Simulation summary

2H-AlN, Hf_Al–O_N center, charge +1, spin 1/2, about C1 symmetry, nucleus: Al with 4 N at 1.88 to 1.90 Å, 5.32 Å from the atom with the most spin
functional: HSE
remark: the isotropic part lacks core polarization
²⁷Al isotropic hyperfine coupling constant: 25.0 MHz
b(²⁷Al) = (A∥ − A_iso)/2: 1.67 MHz

alpha-Al2O3 (No. 167), Re_Al, charge +1, spin 3/2, about C3 symmetry, nucleus: Al with 6 O at 1.85 to 1.98 Å, 3.53 Å from the atom with the most spin, mean of 3 alike
functional: PBEsol on HSE06 geometries
remark: the isotropic part lacks core polarization
²⁷Al isotropic hyperfine coupling constant: 4.55 MHz
b(²⁷Al) = (A∥ − A_iso)/2: 0.67 MHz